We ran r2SCAN meta-GGA on Ca2GaNbO6 (space group R3) and found that its enthalpy of formation is -2.95 eV/atom. We ran r2SCAN meta-GGA on trigonal lithium zinc nitride LiZn₄N₃ (space group P3m1) and found that its enthalpy of formation is -0.14 eV/atom. We ran r²SCAN+rVV10 on Ba2OIF (space group Cmme) and found that its volume is 27.9 Å³ per atom. We ran GGA-PBEsol on Li4(O2)F3 (space group R-3m) (remark: the magnetic order is undecided) and found that its magnetic moment is 0.11 Bohr magnetons per atom. We ran r2SCAN meta-GGA on tetragonal LiBi₂ intermetallic (space group I4/mmm) and found that its ρ is 8.86 g cm⁻³, its formation energy with respect to competing phases is 92 meV/atom, its cohesive energy per atom is 2.24 eV/atom and its Fermi-level density of states is 0.35 per eV per atom. We ran HSE06 hybrid DFT on hexagonal BrHg₂NaO₂ (space group P6₂22) and found that its calculated minimum direct energy gap is 3.21 eV. We ran r²SCAN+rVV10 on cubic cesium scandium gallium bromide Cs₂ScGaBr₆ (space group Fm-3m) and found that its magnetic moment is 0.00 Bohr magnetons per atom. We ran r2SCAN meta-GGA on orthorhombic TiTcAl₆ intermetallic (space group Cmmm) and found that its largest local moment is 0.31 Bohr magnetons, its μ_0M_s is 0.04 T, its Fermi-level spin polarization magnitude is 16 % and its energetic preference for ferromagnetism over the lowest-lying alternative ordering is 4.2 meV per magnetic atom. When cubic B₃ClK₄O₁₂Si₃ (space group P-43n) is calculated with r2SCAN meta-GGA, the high-frequency dielectric constant ε∞ is 2.42. When hexagonal scandium ruthenium phosphide Sc₂Ru₁₂P₇ (space group P-6) is calculated with r2SCAN meta-GGA, the magnetic moment is 0.00 Bohr magnetons per atom. When tetragonal MgPt intermetallic (space group P4/mmm) is calculated with r2SCAN meta-GGA, the ρ is 11.79 g cm⁻³, the formation energy with respect to competing phases is -99 meV/atom, the cohesive energy per atom is 4.61 eV/atom and the Fermi-level density of states is 0.20 per eV per atom. When monoclinic cesium lanthanum telluride CsLa₅Te₈ (space group C2/m) is calculated with r²SCAN+rVV10, the volume is 42.2 Å³ per atom.